First-principles data

Within DFT (r2SCAN), LaMg₂Ni₉ (R3̄m) is found to have a net moment of 0.27 μB per atom.
Within r2SCAN+rVV10, Cl₆MoTl₂ (I4/mmm) is found to have a volume of 25.9 Å³ per atom.
As₄FO₆Rb (P1) was studied in rev-vdW-DF2, where its net moment equals 0.00 μB per atom.
Within r2SCANh, Ca₂NbO₆Y (R3) is found to have a volume of 13.6 Å³ per atom.
Within DFT (r2SCAN), pyrochlore lead metastannate is found to have a net moment of 0.00 μB per atom.
Within DFT (r2SCAN), GeHfOs (P6̄2m) is found to have an energy of formation of -0.64 eV per atom.
Within DFT (r2SCAN), Au₂EuInO₄ (P2/m) is found to have a density of 9.30 g/cm³, an energy above competing phases of 84 meV/atom, a cohesive energy of 4.41 eV/atom and a states at Fermi level of 0.04 per eV per atom.
Within DFT (r2SCAN), Pt₂Si₂U (P4/nmm) is found to have a largest atomic moment of 2.45 μB, a magnetisation of 0.00 T, a size of the spin polarisation at Fermi level of 0.0 % and a lead of parallel spins over the best other order of -83 meV per magnetic atom. Experiment gives it an ordered moment of 1.67 μB (for U).
Within DFT (r2SCAN), Ba₂CdIn₃Ir₂ (Cm) is found to have a volume of 26.1 Å³ per atom.
Within DFT (r2SCAN), BaFS (Cmce) is found to have an energy of formation of -2.92 eV per atom.
Within DFT (PBE), AsNp₂Te (R3̄m) is found to have a largest atomic moment of 3.69 μB, a magnetisation of 0.00 T, a size of the spin polarisation at Fermi level of 0.0 % and a lead of parallel spins over the best other order of -4 meV per magnetic atom.
MnBr3 (Fddd) was studied in r2SCAN+rVV10, where its volume equals 27.4 Å³ per atom.